HfCu2Al5 [I4/mmm] / r2SCAN, from the Fermi surface / mean plasma energy ħω_p: 5.46 eV
WMn2Ni9 [P4/mmm] / r2SCAN, from the Fermi surface / mean plasma energy ħω_p: 2.79 eV
Co7Al3 [C2/m] / r2SCAN, from the Fermi surface / mean plasma energy ħω_p: 5.40 eV
TaRhAl [Pnma] / r2SCAN, from the Fermi surface / mean plasma energy ħω_p: 2.94 eV
Cu15Al4Ge [P4/mmm] / r2SCAN, from the Fermi surface / mean plasma energy ħω_p: 7.49 eV
Ni5Ge3 [C2/c] / r2SCAN, from the Fermi surface / mean plasma energy ħω_p: 3.50 eV
Ir2Si [Pnma] / r2SCAN, from the Fermi surface / mean plasma energy ħω_p: 3.18 eV
CuSb [P63/mmc] / r2SCAN, from the Fermi surface / mean plasma energy ħω_p: 7.66 eV
La4PtCu3 [Pm] / r2SCAN, from the Fermi surface / mean plasma energy ħω_p: 2.87 eV
GdCoSi [P4/nmm] / r2SCAN, from the Fermi surface / mean plasma energy ħω_p: 2.85 eV
LaAl3Ge3 [R-3] / r2SCAN, from the Fermi surface / mean plasma energy ħω_p: 0.49 eV
C15 LaNi2 [Fd-3m] / r2SCAN, from the Fermi surface / mean plasma energy ħω_p: 3.67 eV
LiIr3 [Imm2] / r2SCAN, from the Fermi surface / mean plasma energy ħω_p: 6.21 eV
BaRhAl4 [Pmma] / r2SCAN, from the Fermi surface / mean plasma energy ħω_p: 3.43 eV
Co2Al5 [P63/mmc] / r2SCAN, from the Fermi surface / mean plasma energy ħω_p: 2.26 eV
Ni13Ga3Ge6 [P3121] / r2SCAN, from the Fermi surface / mean plasma energy ħω_p: 2.07 eV